Within transition-state theory on r²SCAN+rVV10, the reaction O-H* + Mo(C6H6)2 → O-Mo(C6H6)(C6H6·H)* at a full inhibitor layer of (dimethylamino)trimethylsilane (bound by SiMe3(NMe2) + H* → SiC3H9* + C2H7N; 2.8 per nm²), less one molecule per cell, on a-SiO2 slab with 4.1 surface OH per nm² (cell footprint 1.45 nm², gas pressure set to 10 Pa) (remark: not checked against measurements; a structure isn't fully relaxed; one patch of a glass that a learned potential made; the product can fall back, so it assumes a further step that takes 1 s; the slab has a lower form; with estimated vibrations) is found to have a log10 of the site-normalised net rate (s⁻¹) at 150 °C, parallel reactions not considered of -17.7, a log10 of the site-normalised net rate (s⁻¹) at 250 °C, parallel reactions not considered of -15.1 and a log10 of the site-normalised net rate (s⁻¹) at 350 °C, parallel reactions not considered of -14.9.